formula  symmetry  system  functional  remark  result
ordered Mg$_{0.2}$Cd$_{0.8}$Se  I-4, No. 82  interstitial H atom ($\mathrm{H_{i}}$), at the allowed chemical potentials that minimize its formation energy  r2SCAN+rVV10 with HSE06 band edges  -  formation energy with Fermi level in mid gap 1.49 eV
MnPt  P4/mmm  dilute Bi solute  r2SCAN  it replaces Mn; with a chemical potential of -1.23 eV for the replaced atom  heat of solution from its element 2.15 eV